Calculated properties

interstitial H in amorphous In-Ga-Zn oxide (In:Ga:Zn = 2:1:2), charge -1, as a hydroxyl whose O is bonded to Ga at 1.90 Å, Zn at 2.06 Å, Zn at 2.24 Å, with the next O 1.57 Å from H / DFT-r2SCAN (remark: a learned potential made the glass; this method's wavenumbers just missed their lab check) / O-H stretching frequency in the harmonic approximation: 2861 1/cm / O–H distance: 1.008 angstrom / net atomic charge of H from Bader analysis: 0.62 e
SiBrCl2/C54-TiSi2(131) (Si/Ti-terminated, axis convention a < b < c) / r2SCAN+rVV10//rev-vdW-DF2 (remark: the same calculation in rev-vdW-DF2 missed its lab check) / formation energy relative to HCl(g), SiH4(g), HBr(g) and H2(g): -4.63 eV
Ti in place of one Pd atom 4.5 Å below the Pd(111) surface / rev-vdW-DF2 / vertical position of Ti above the clean surface's outermost atoms: -4.48 angstrom / off-center displacement of Ti: 0.03 angstrom / minimum Ti–Pd interatomic distance: 2.69 angstrom / QTAIM charge of Ti: 1.49 e / maximum host-atom displacement: 0.04 angstrom
Ruddlesden-Popper Sr3Ti2O7 with 2 Sr replaced by Ba per 2 formula units, lowest arrangement found, stress-free, space group I4/mmm, the ideal Ruddlesden-Popper cell's axes a ≤ b, single domain at 0 K and fixed strain / DFT-PBEsol (remark: the same calculation in r2SCAN+rVV10 missed its lab check) / b-axis relative permittivity between −1 and +1 MV/cm: 154 / induced polarisation along the b axis at 1 MV/cm: 13.56 μC/cm² / b-axis energy storage density (ESD) at 1 MV/cm: 4.79 J/cm³
amorphous In-Ga oxide (In:Ga = 1:1), In atom (bonded to 5 O; to 6 O without the defect; 2.74 Å from the defect) at interstitial H (charge -1; as a hydroxyl; nearest metals Ga at 2.4 Å, In at 2.6 Å, In at 2.7 Å, Ga at 2.8 Å and Ga at 2.9 Å) / DFT-r2SCAN (remark: not checked against measurements; a learned potential made the glass; the structure isn't a minimum in HSE06; metals trap two of the electrons, and in HSE06 such forms are almost never as stable as charge +1; includes a lasting rearrangement of the glass; without the cell's charged background, about 0.2 eV higher per unit of positive charge; with the core hole its sign may differ) / initial-state indium 1s core-electron binding energy minus its mean value in the film without defects: -0.18 eV / initial-state In 1s core-level binding energy shift relative to the same atom in the defect-free structure: 0.33 eV
gaseous TeOCl, name: chlorooxotellurium / ωB97M-V without VV10//ωB97X-D3(BJ) (remark: not checked against measurements) / electronic contribution to the mean static polarizability: 8.32 Å^3
an O vacancy in amorphous Ga2O3, 180-atom sample no. 3 / HSE06 (relaxed in HSE06) + transition-state theory with r2SCAN prefactors (remark: a learned potential made the glass; not checked against measurements) / log₁₀(D / cm² s⁻¹) at 100 °C for EF = E_CBM, including trapping at q = 0: -32.2 / log₁₀(D / cm² s⁻¹) at 200 °C for EF = E_CBM, including trapping at q = 0: -25.8 / log₁₀(D / cm² s⁻¹) at 300 °C for EF = E_CBM, including trapping at q = 0: -21.6 / log₁₀(D / cm² s⁻¹) at 400 °C for EF = E_CBM, including trapping at q = 0: -18.6
hydrogenated amorphous silicon carbide (SiC:H) with 42% H (modelled as Si40C44H60), one H2O molecule, at one cell's lowest site, centred 2.94 Å from the nearest atom of the undisturbed glass, closest contact H to H 2.05 Å / PBE0-D3(BJ) on r2SCAN+rVV10 geometries (remark: not checked against measurements; the glass is a bond-switching model) / incorporation energy E_inc (free-gas reference, negative means bound): -0.43 eV
InGaZnO4 (P2/m), Cr(Ga) center, Ga and Zn ordered in rows, charge +2, spin 1/2, about Cs symmetry, nucleus: Zn with 4 O at 1.95 to 2.02 Å, 3.31 Å from the atom with the most spin, mean of 2 alike / DFT-HSE06 (remark: the isotropic part lacks core polarization) / isotropic hyperfine coupling constant of ⁶⁷Zn: 2.97 MHz / ⁶⁷Zn anisotropic hyperfine constant b (A∥ = a + 2b): 0.24 MHz
the reaction AlH3Cl* + TaCl4* → TaHCl4* + AlH2Cl* on Al-terminated Al3Ta(110) / rev-vdW-DF2 (remark: this method missed its lab check; the program warned about an electronic state; a lower path, on which other bonds change too, may exist) / barrier height from the separately adsorbed reactants: 0.93 eV
amorphous In-Zn oxide (In:Zn = 2:1), Zn atom (bonded to 4 O; 3.72 Å from the defect) at an O vacancy holding one H (charge -1; as H on metal; the missing O was bonded to 3 In and 1 Zn; nearest metals In at 1.8 Å, In at 2.0 Å, Zn at 2.1 Å, In at 3.2 Å and In at 3.4 Å) / LAK on r2SCAN geometries (remark: such values missed their lab check; a learned potential made the glass; it may ionize in a larger cell; metals trap two of the electrons, and in HSE06 such forms are almost never as stable as charge +1; includes a lasting rearrangement of the glass) / zinc-67 quadrupolar coupling C_Q: -33.5 MHz
Ge:Al (Fd-3m, [Al] = 8.1×10²⁰ cm⁻³, 1.85% of Ge sites), periodic charge-neutral doping, pristine r2SCAN lattice constants, SOC not included, using the L-valley conduction band edge / TASK on r2SCAN geometries (remark: the same calculation in HSE06 missed its lab check) / optical band gap widening (undoped host, same hole concentration, jellium background): 0.745 eV / optical effective mass m*_opt of the dopant-free host with as many holes and a uniform neutralizing background: 0.275 m₀ / unscreened plasma energy of the pristine host with as many holes and a uniform compensating background charge: 2.02 eV
the aqueous cleavage of the Ge-Si bond of Ge(SiH3)2F-SiH3 (a cluster model of SiGe) by F⁻, 3 further explicit waters, etchant at 1 mol/L, direct path with no adduct / ωB97M-V/C-PCM//B3LYP-D4 (remark: this method missed its lab check; ωB97M-V's barriers for Ge and SiGe are far above those from measured etch rates) / maximum Gibbs energy rise from the reactants or any minimum to a later transition state at 25 °C: 138.6 kJ mol⁻¹ / log10 of the Eyring rate constant per bond (s⁻¹) at 25 °C and 1 M etchant: -11.5
the reaction CH2C(O)CHC(CH)O* → CH2C(O)CHC(C)O* + H* on Mo(321) / r2SCAN+rVV10//rev-vdW-DF2 (remark: the same calculation in rev-vdW-DF2 missed its lab check) / forward activation barrier from the adsorbed reactant: 0.31 eV
Pca2₁ Hf0.5Zr0.5O2 with Sc on 3.12% and Ta on 3.12% of the cation sites, zero stress, one Hf15Zr15ScTaO64 SQS supercell, coherent switching, oxygen moving across the cation planes, Pbcm pathway / DFT (LDA) (remark: not checked against measurements) / transition-state energy for polarization switching, relative to the initial polar state: 147.8 meV per formula unit / energy difference between the reversed and initial states at fixed dopant positions: 0.2 meV per formula unit / spontaneous polarisation along c, taken as half the switched charge: 67.0 μC/cm²
amorphous 5:1:6 indium-gallium-zinc oxide, O atom (neighbours Zn at 1.96 Å (which has 4 O), Zn at 2.13 Å (4 O), In at 2.17 Å (5 O), In at 2.30 Å (4 O); 2.91 Å from the defect) at an O vacancy holding one H (charge 0; as H on metal; the missing O was bonded to 2 In and 2 Zn; nearest metals In at 1.8 Å, In at 2.0 Å, In at 2.5 Å, Zn at 2.5 Å and Zn at 2.8 Å) / DFT-r2SCAN (remark: not checked against measurements; a learned potential made the glass; it may ionize in a larger cell; this form is never the stable one in HSE06) / ¹⁷O Fermi contact term: -59.6 MHz / smallest-magnitude principal value of the ¹⁷O hyperfine tensor: -50.1 MHz / intermediate-magnitude ¹⁷O A-tensor principal component: -50.3 MHz / principal value of A(¹⁷O) with the largest magnitude: -78.4 MHz